Simulation summary

| crystal | space group | system | theory | remark | result |
|---|---|---|---|---|---|
| PtAl5 | #164 | - | WC | - | density of states N(E) averaged over approximately E_F ± 0.2 eV 0.383 states/eV per atom |
| LaIrAs | #109 | uniaxially strained by -1.5% along [100] | v2-sregTM | doubtful: the average over energy may be far from the value at the Fermi level itself, and can even change the other way | density of states N(E) averaged over approximately E_F ± 0.2 eV 0.554 states/eV per atom |
| Nb8Au | I4/mmm | +2% biaxial strain in the (001) plane | optB88-vdW | - | density of states N(E) averaged over approximately E_F ± 0.2 eV 0.911 states/eV per atom |
| TiMnCo4 | F-43m | +3% biaxial strain in the (001) plane | AM05 | - | density of states N(E) averaged over approximately E_F ± 0.2 eV 1.179 states/eV per atom; spin polarisation in the vicinity of the Fermi level -46.79 %; maximum spin magnetic moment on a single atom 3.256 μ_B |